Task: estimate the evGW0@r²SCAN result for rhombohedral LiN3 (#166) (shear strain of +1.12% between the [0001] and [1-100] directions).
Answer: calculated E_gap 7.46 eV

Q: What does PET-OMat-S (machine-learned potential) give for monoclinic Rb2PbHfSe4 (#10)?
A: The bulk modulus B0 is 33 GPa.

Task: estimate the r²SCAN+D3(BJ) result for monoclinic As2Te3 (+3% uniaxial strain parallel to [001]).
Answer: average electron effective mass 0.12 m₀
In the lab, unstrained As2Te3 (C2/m) shows an electron mass of 0.36 m_e (300 K).

Q: What does PET-OMAD-S (machine-learned potential) give for monoclinic Y2GaAlN4 (#12) (-1% uniaxial strain parallel to [010])?
A: The E_strain is 0.512 meV per atom and the uniaxial stress σ (positive in tension) is -1.421 GPa.

Q: What does DFT (PBEsol) give for Cd2Ru3O8 (C2/m)?
A: The lowest ω_opt(Γ) (< 0 if imaginary) is 86.70 cm-1.

Q: What does hybrid DFT (HSE06) give for Sr2Cu2O5 (Pbam) (-1.2% uniaxial strain along [100])?
A: The average volume per atom is 12.3 Å³/atom.

Q: What does DFT (PBEsol) give for tetragonal Ba2PH (#129) (fixed Ba2AsH cell)?
A: The C11 is 34.24 GPa, the C12 is 42.80 GPa, the C13 is 12.90 GPa, the C33 is 78.37 GPa and the C44 is 9.36 GPa.

Q: What does rev-vdW-DF2 give for trigonal W2V2Se3Te5 (#156)?
A: The magnetization M is 0.14 μB per atom.

Q: What does PET-OMAD-S (machine-learned potential) give for monoclinic TaW3Si8 (#12) (shear strain of +3.6% between the [001] and [010] directions)?
A: The E_strain is 8.489 meV per atom and the shear stress is 5.514 GPa.

Q: What does DFT (LDA) give for cubic CdY (#221)?
A: The near-Fermi-level density of states (DOS, window half-width ≈ 0.2 eV) is 1.189 states/eV per atom and the average vF is 2.912 10⁵ m/s.

Q: What does PET-OMat-S (machine-learned potential) give for NbW3C4 (Fmm2)?
A: The average volume per atom is 10.8 Å³/atom.

Q: What does HSE06+D3 give for monoclinic NaTaI6 (#12) (+2% biaxial strain in (010), no Poisson relaxation)?
A: The calculated E_gap is 1.81 eV.